DFT results

Formula; Symmetry; Functional; net magnetic moment μ [μ_B/atom]
Fe8O9; P1; hybrid DFT (HSE06); 0.00